Computed values

NbGe2 (space group I4/mmm); PET-OMAD-S (machine-learned potential) (remark: without LO-TO splitting); ω_max(Γ): 205 cm^-1